{"formula": "Pt5Ni7", "sg": "C222", "xc": "MEAM (force field)", "Debye temperature from elastic constants [K]": 322.1}
{"formula": "TaCoNiAl₅", "sg": "Pmm2", "xc": "r2SCAN", "Debye temperature from elastic constants [K]": 503.9}
{"formula": "FrNa₂Ag₃Sb₂", "sg": "R-3m", "xc": "PBEsol", "Debye temperature from elastic constants [K]": 133.2}
{"formula": "Ba₂CdO₃", "sg": "I4/mmm", "xc": "r2SCAN", "Debye temperature from elastic constants [K]": 272.7}
{"formula": "MnCoC₂", "sg": "Amm2", "case": "at 6 GPa", "xc": "r2SCAN", "Debye temperature from elastic constants [K]": 572.5}
{"formula": "B₄AlP₃Sb₂", "sg": "Imm2", "xc": "PET-MAD-S 1.6 (machine-learned potential)", "Debye temperature from elastic constants [K]": 576.3}
{"formula": "Ca₃SeTe₂", "sg": "P-3m1", "case": "on the lattice of Ca3STe2", "xc": "PBEsol", "Debye temperature from elastic constants [K]": 284.0}
{"formula": "Zr₃Ta₅N₈", "sg": "Amm2", "xc": "PBEsol", "Debye temperature from elastic constants [K]": 586.7}
{"formula": "ZrSi₃C₄", "sg": "Amm2", "xc": "PBEsol", "Debye temperature from elastic constants [K]": 672.2, "harmonic mean of the directional hole effective masses [m₀]": 1.250}
{"formula": "Sc₂OsAu", "sg": "P4/mmm", "xc": "r2SCAN", "Debye temperature from elastic constants [K]": 286.5}
{"formula": "BaHg₂", "sg": "Imma", "xc": "r2SCAN", "Debye temperature from elastic constants [K]": 97.19}
{"formula": "Ta₄WCr₃N₄", "sg": "Amm2", "xc": "PBEsol", "Debye temperature from elastic constants [K]": 545.0}
{"formula": "Rb2HgSnSe4", "sg": "I-42m", "xc": "r2SCAN", "Debye temperature from elastic constants [K]": 156.0}
{"formula": "In₅AlP₄Sb₂", "sg": "Cm", "xc": "PET-OMAD-S (machine-learned potential)", "Debye temperature from elastic constants [K]": 257.9}
{"formula": "NaAgSe", "sg": "Cmme", "xc": "PBEsol", "Debye temperature from elastic constants [K]": 116.1}
{"formula": "Au₂GaGe₂", "sg": "Cmc2₁", "xc": "r2SCAN", "Debye temperature from elastic constants [K]": 190.2}
{"formula": "CoCu₃", "sg": "Pm-3m", "xc": "r2SCAN", "Debye temperature from elastic constants [K]": 391.5}
{"formula": "AuSi", "sg": "P6₃/mmc", "xc": "optB88-vdW", "Debye temperature from elastic constants [K]": 156.7}
{"formula": "CsCl-type FeRh", "xc": "r2SCAN", "Debye temperature from elastic constants [K]": 416.6}
{"formula": "BaNi₂Ga₅", "sg": "Immm", "xc": "PBEsol", "Debye temperature from elastic constants [K]": 331.5}
{"formula": "PdNi2Sn", "sg": "P4/mmm", "xc": "r2SCAN", "Debye temperature from elastic constants [K]": 376.6}
{"formula": "CaRhIn", "sg": "Pnma", "xc": "r2SCAN", "Debye temperature from elastic constants [K]": 234.8}
{"formula": "Ag₄Bi", "sg": "C2/m", "case": "on the lattice of Ag4Sn", "xc": "r2SCAN", "Debye temperature from elastic constants [K]": 187.5}
{"formula": "VNi₅", "sg": "C2/m", "xc": "PBEsol", "Debye temperature from elastic constants [K]": 519.7}